[GFN1-xTB (tight binding)] Sn3Ge5 in P3m1, +1.5% uniaxial strain along [11-20]: energy relative to the unstrained cell = 0.534 meV/atom, uniaxial stress, positive in tension = 0.506 GPa
[rev-vdW-DF2] Mo4SSeTe6 in #156, +3% biaxial strain in the (10-10) plane, other dimensions held (remark: doubtful): energy relative to the unstrained cell = 11.84 meV/atom
[PBE] AlGaO3 in #148, +2.4% uniaxial strain along [0001], other dimensions held: hole mass (harmonic mean over directions) = 1.672 m_e, energy relative to the unstrained cell = 5.752 meV/atom, uniaxial stress, positive in tension = 8.673 GPa
[LAK] Fe2Ni2PdPt in #10: magnetic moment = 1.39 μB/atom
[PBE+D3] AlAsGaSb in #156: volume = 26.6 Å³/atom
[vdW-DF] HfN3Zr2 in #164, +1% biaxial strain in the (0001) plane: density of states within about 0.4 eV of the Fermi level = 0.331 states/eV per atom
[rSCAN] Cu3NbO2S2 in #35: electron effective mass = 0.46 m_e
[PBE] As2GaInN4 in #156: density = 5.687 g/cm³, mean distance to the nearest neighbour = 2.014 Å, lattice constant a = 3.646 Å, lattice constant c = 9.901 Å, mean distance from the As site to its 4 nearest neighbours = 2.076 Å
[LDA] Mo2S7SeW2 in #6, -1.5% biaxial strain in the (001) plane (remark: doubtful): electron effective mass = 0.56 m_e
[PBEsol] AgCoCuSn in #25: longest distance from Ag to its first shell of neighbours = 2.962 Å
[TPSS] ScGe2TaO6 in Fm-3m, at 3 GPa: calculated band gap = 1.68 eV
[HSE06@PBE] GeO8Si3 in #5, at 12 GPa: calculated band gap = 6.77 eV
[SevenNet-l3i5 (machine-learned potential)] HfO4Zr in #11: bulk modulus = 137 GPa
[HSEsol] Cl6K2LiSb in #225: calculated smallest direct gap = 4.144 eV
[PBEsol] wurtzite AlN in P63mc, -2.4% uniaxial strain along [11-20]: lattice constant a = 3.112 Å, lattice constant c = 5.008 Å, density = 3.294 g/cm³, mean distance to the nearest neighbour = 1.879 Å, shortest distance from N to its first shell of neighbours = 1.879 Å, longest distance from N to its first shell of neighbours = 1.900 Å [experimental value: unstrained AlN (P63mc): a = 3.112, c = 4.982 Å (300 K); unstrained AlN (wurtzite, P63mc): density = 3.26 g/cm³ (300 K)]
[r2SCAN] Laves phase Bi2K (remark: doubtful): formation energy = -0.33 eV/atom